First-principles data

| formula | symmetry | case | method | remark | A_iso(⁷⁷Se) [MHz] | ⁷⁷Se anisotropic HFCC A_dip (A∥ = A_iso + 2A_dip) [MHz] |
|---|---|---|---|---|---|---|
| quartz (SiO2) | P3221, no. 154 | Se incorporated on the O sublattice (SeO), charge +1, spin 1/2, about C1 symmetry, nucleus: Se with 2 Si at 2.28 to 2.30 Å, part of the defect and with the most spin | DD-PBE0 on HSE06 geometries | the isotropic part lacks core polarization | 10.4 | 446 |